thermal atomic layer deposition of Ir on Ir(111) from IrCl(CO)$_3$ and Zn(C$_2$H$_5$)$_2$, with IrCl(CO)$_3$ dosed first, doses: 10 Pa for 2 s then 100 Pa for 10 s, with 5 s purges / a mean-field microkinetic model on rev-vdW-DF2 (worse than guessing on published processes) (remark: this model missed its lab check; the model has no sink for the precursor's carbon, so any that stays limits growth; whether it grows is reversed if a metal atom can join or leave the film with one halogen; unlimited, CVD-like growth from an endless supply of gas) / net Ir growth per cycle (300 °C): 73 atoms/nm²
thermal ALD of IrSi on Si-terminated IrSi(011) (axes b < a < c) from Ir(acac)(CO)2, then Si3H8, doses: 10 Pa for 2 s then 100 Pa for 10 s, with 5 s purges, acac: acetylacetonate / a mean-field microkinetic model on RPBE//rev-vdW-DF2 (worse than guessing on published processes) (remark: this model missed its lab check; growth from the precursor alone may be false; the precursor already loosens a ligand as it lands; the model has no sink for the precursor's carbon, so any that stays limits growth; saturation is unsure, as dense layers rebuild the surface; no growth of IrSi, with solid SiO2 favoured; that may be false, as this functional puts deposition too far uphill; not yet steady) / net Ir growth per cycle (200 °C): 0.00 atoms/nm² / net Si growth per cycle (200 °C): 0.0066 atoms/nm²